Simulation summary

F₂ on Si₀.₅Ge₀.₅(100) whose Si–Ge dimers carry OH on Si and H on Ge, alternating sides along the row, coverage 0.82 per nm², reacted: split into 2 × F (on Si), 1 F-F bond opened
functional: r²SCAN+rVV10
remark: one random arrangement of the alloy
min. d(F–Si), adsorbate F to surface Si: 1.59 Å